## Cd₂MgS₃ (space group No. 156), Cl atom occupying a S lattice site (Cl_S) (next to 1 Cd and 3 Mg), 1-in-12 replacement
PET-OMat-S+D3(BJ) (machine-learned potential) results
substitution energy: 0.35 eV